Calculated properties

## *MoOCl4 → *MoCl4 + *O on NH*-precovered Mo(110), 5.3 NH* nm⁻², in-plane cell area 1.12 nm²
rev-vdW-DF2 results
remark: this method missed its lab check on clean surfaces' barriers; the layer rearranges into a higher form than its reference, and a lower one may exist
transition-state energy relative to the gas-phase reactant: -5.61 eV
transition-state energy relative to that on the clean surface, both referenced to the gas phase: 0.31 eV

## the reaction Ir(EtCp)(cod)* → Ir(cod)* + (EtCp)* on Si-terminated IrSi(011) (axes b < a < c), cod: 1,5-cyclooctadiene
RPBE//rev-vdW-DF2 results
remark: the barrier may be far too high, as the path may not begin at the reactant's lowest pose; DFT didn't follow the whole path
transition-state energy relative to the gas-phase reactant: 2.09 eV

## the reaction HBr* → Br* + H* on Si-terminated C54-TiSi2(111) precovered with 8.8 Br per nm², 1.36 nm² cell
RPBE//rev-vdW-DF2 results
remark: the layer has a lower arrangement that the search missed; the surface itself rearranges; the layer rearranges into a higher form than its reference, and a lower one may exist; the search may have missed a lower arrangement of the layer; may include a further rebuilding of the surface; the layer is metastable
transition-state energy relative to the gas-phase reactant: 1.32 eV

## SiF3N(CH3)2(a) → SiF2N(CH3)2(a) + F(a) on the Si-terminated (110) face of Mo3Si
RPBE//rev-vdW-DF2 results
remark: the barrier may be too low, as DFT didn't follow the whole path; DFT didn't follow the whole path
transition-state energy relative to the gas-phase reactant: 1.14 eV

## the reaction HCOOH* → CHOH* + O* on Ir(111) precovered with 11.6 F per nm², 1.03 nm² cell
rev-vdW-DF2 results
remark: this method missed its lab check on clean surfaces' barriers; any barrier to entering the layer is left out
transition-state energy relative to the gas-phase reactant: 0.07 eV

## SiI3OC(CH3)(CHC(CH3)(O))* → SiI2OC(CH3)(CHC(CH3)(O))* + I* on Co/Si-terminated CoSi(100)
r²SCAN+rVV10//rev-vdW-DF2 results
remark: the same calculation in rev-vdW-DF2 missed its lab check; the slab's lower magnetic state isn't used
transition-state energy relative to the gas-phase reactant: -2.67 eV

## elementary step Rh(CH2CHCH2)3* + * → Rh(CH2CHCH2)2* + CH2CHCH2* on Rh(111)
RPBE//rev-vdW-DF2 results
remark: it probably has a faster way to split; the saddle is mainly another motion than the bond's breaking
transition-state energy relative to the gas-phase reactant: 0.82 eV

## splitting of surface-bound SiI3OC(CH3)(CHC(CH3)(O)) into surface-bound SiI2OC(CH3)(CHC(CH3)(O)) and one I adatom on the CsCl-type RuSi(110) slab terminated by Ru and Si
r²SCAN+rVV10//rev-vdW-DF2 results
remark: the same calculation in rev-vdW-DF2 missed its lab check; it probably has a faster way to split
transition-state energy relative to the gas-phase reactant: -1.59 eV

## the reaction TiI4* → TiI3* + I* on N/Ti-terminated TiN(100)
r²SCAN+rVV10//rev-vdW-DF2 results
remark: the same calculation in rev-vdW-DF2 missed its lab check; DFT didn't follow the whole path
transition-state energy relative to the gas-phase reactant: -2.60 eV

## decomposition of adsorbed Al(Me-amd)I2 into adsorbed Al(Me-amd)I and one iodine adatom on the Al/Ni-terminated (110) surface of NiAl, Me-amd: N,N'-dimethylacetamidinate
RPBE//rev-vdW-DF2 results
remark: an earlier saddle may be higher; the top lies below the separated reactants or products
transition-state energy relative to the gas-phase reactant: -0.11 eV

## SiI3CH2CHCH2(a) → SiI2CH2CHCH2(a) + I(a) on the Si-terminated (111) face of NiSi2
RPBE//rev-vdW-DF2 results
transition-state energy relative to the gas-phase reactant: 0.83 eV

## the reaction SiI3OC(CH3)(CHC(CH3)(O))* → SiI2OC(CH3)(CHC(CH3)(O))* + I* on Si-terminated CoSi2(111)
rev-vdW-DF2 results
remark: this method missed its lab check
transition-state energy relative to the gas-phase reactant: -1.01 eV